| Crystal | Space group | Theory | Lowest optical phonon frequency at Γ (imaginary shown as negative) [cm^-1] |
|---|---|---|---|
| Sn₂GeC | P3m1 | DFT-PBE | 45.95 |